AlAuNiZr [P-6m2] / TM / average DOS within approximately ±0.4 eV of the Fermi level 0.485 states/eV per atom
CaNbO3 [R-3m] / vdW-DF-C09 / average DOS within approximately ±0.4 eV of the Fermi level 0.236 states/eV per atom
Zr3Ga5 [Cmcm] / HISS / average DOS within approximately ±0.4 eV of the Fermi level 0.300 states/eV per atom
IrZrY [P31m], neutral native Ir interstitial, 27-atom cell / GGA-PBEsol / average DOS within approximately ±0.4 eV of the Fermi level 0.916 states/eV per atom
GeSi12C3 [P1], neutral Si vacancy (site 9 of 12), 32-atom cell / GGA-PBEsol (remark: doubtful: it relaxed to a cell whose proportions differ from the given one's by over 8%) / average DOS within approximately ±0.4 eV of the Fermi level 0.206 states/eV per atom
palladium(II) selenide [P4₂/m] / vdW-DF-cx / average DOS within approximately ±0.4 eV of the Fermi level 0.428 states/eV per atom
Cu₂YMg₄ [R-3m], neutral C interstitial, 28-atom cell / optB88-vdW / average DOS within approximately ±0.4 eV of the Fermi level 0.394 states/eV per atom
SnZnMnO₄ [Imma] / HSE / average DOS within approximately ±0.4 eV of the Fermi level 0.004 states/eV per atom / largest local magnetic moment (spin contribution) 4.404 μ_B
ZrYN₂ [R-3m], Nb-for-Zr substitution, 1 in 7 / WC / average DOS within approximately ±0.4 eV of the Fermi level 0.238 states/eV per atom
Fe₂CsSb₂ [I4/mmm] / WC (remark: doubtful: the cells may differ in a second way, such as a distortion that only some of them made, so their differences needn't come from the stated change) / average DOS within approximately ±0.4 eV of the Fermi level 0.595 states/eV per atom / spin polarisation in the vicinity of the Fermi level 15.08 % / largest local magnetic moment (spin contribution) 1.984 μ_B
FeGaGe [Fddd], Al substituting for Ge, 1 in 12 / GGA-PBEsol / average DOS within approximately ±0.4 eV of the Fermi level 0.507 states/eV per atom / spin polarisation in the vicinity of the Fermi level -22.69 % / total spin moment m_s of the cell 12.07 μ_B / largest local magnetic moment (spin contribution) 1.159 μ_B
Pd₂CaP₂ [P2/m], Zr-for-Ca substitution, 1 in 6 / r²SCAN / average DOS within approximately ±0.4 eV of the Fermi level 0.387 states/eV per atom
Mo4Cr3 [P6/mmm], neutral Mo vacancy (14-fold site), 28-atom cell / HSE / average DOS within approximately ±0.4 eV of the Fermi level 0.632 states/eV per atom
PdNbSi [Pnma], Li-for-Si substitution, 25% Li / GGA-PBEsol / average DOS within approximately ±0.4 eV of the Fermi level 0.550 states/eV per atom
VMoW₂Te₈ [Imm2] / r²SCAN+rVV10 / average DOS within approximately ±0.4 eV of the Fermi level 0.335 states/eV per atom / spin polarisation in the vicinity of the Fermi level -12.50 % / largest local magnetic moment (spin contribution) 1.245 μ_B
ZnMg₃Ba₄ [P4/mmm], Ga-for-Zn substitution, 1 in 4 / HISS / average DOS within approximately ±0.4 eV of the Fermi level 0.777 states/eV per atom
Bi₃Pd₃Sb [R-3], As-for-Bi substitution, 1 in 12 / r²SCAN / average DOS within approximately ±0.4 eV of the Fermi level 0.453 states/eV per atom
AuBa₂Sb [P4/mmm], neutral native Sb interstitial, 32-atom cell / vdW-DF2 / average DOS within approximately ±0.4 eV of the Fermi level 0.441 states/eV per atom
WNb₂CN₂ [P-6m2], F-for-N substitution, 1 in 8 / r²SCAN / average DOS within approximately ±0.4 eV of the Fermi level 0.306 states/eV per atom
ScZnIn2 [Cmcm], neutral Zn vacancy, 32-atom cell / HISS / average DOS within approximately ±0.4 eV of the Fermi level 0.346 states/eV per atom
Mo₅WTa₆ [Immm] / HSE / average DOS within approximately ±0.4 eV of the Fermi level 0.657 states/eV per atom
Al₂Pt₄LaMg [R-3m] / optB88-vdW / average DOS within approximately ±0.4 eV of the Fermi level 0.369 states/eV per atom
A15 AlMo₃ [Pm-3n], Ag-for-Mo substitution, 1 in 24 / HSE / average DOS within approximately ±0.4 eV of the Fermi level 0.420 states/eV per atom
InTi₂N MAX phase, Na-for-In substitution, 1 in 8 / r²SCAN / average DOS within approximately ±0.4 eV of the Fermi level 0.533 states/eV per atom
Fe₄ZnMnO₈ [F-43m], Pt-for-Fe substitution, 1 in 8 / GGA-PBEsol (remark: doubtful: the cells may be in different spin or electronic states, so their differences needn't come from the stated change) / average DOS within approximately ±0.4 eV of the Fermi level 0.622 states/eV per atom / spin polarisation in the vicinity of the Fermi level -23.01 % / total spin moment m_s of the cell 28.18 μ_B
Al₄Ta₂Zr [I4/mmm], neutral Ta vacancy defect, 28-atom cell / r²SCAN / average DOS within approximately ±0.4 eV of the Fermi level 0.466 states/eV per atom
AlIn₂Sb₃ [P1], Se-for-Sb substitution (next to 3 Al, 1 In and 2 Sb), 1 in 18 / HSE03 / average DOS within approximately ±0.4 eV of the Fermi level 0.341 states/eV per atom
Ta₂CSb₂ [R-3m], W-for-Ta substitution, 1 in 14 / mBEEF / average DOS within approximately ±0.4 eV of the Fermi level 0.427 states/eV per atom
hafnium disilicide [C2/c], Na-for-Si substitution (next to 4 Hf and 4 Si), 1 in 20 / GAM (remark: doubtful: it relaxed to a cell whose proportions differ from the given one's by over 8%) / average DOS within approximately ±0.4 eV of the Fermi level 0.248 states/eV per atom
W₂₇TaTi₈ [P3m1] / SCAN / average DOS within approximately ±0.4 eV of the Fermi level 0.714 states/eV per atom
NiCu [R-3m], Co substituting for Ni (next to 3 Cu and 9 Ni), 25% Co / r²SCAN / average DOS within approximately ±0.4 eV of the Fermi level 0.750 states/eV per atom / spin polarisation in the vicinity of the Fermi level -51.90 % / total spin moment m_s of the cell 3.277 μ_B / largest local magnetic moment (spin contribution) 1.978 μ_B
BiIn₂Ni₆Sb [P-6m2], neutral C interstitial, 30-atom cell / LDA / average DOS within approximately ±0.4 eV of the Fermi level 0.583 states/eV per atom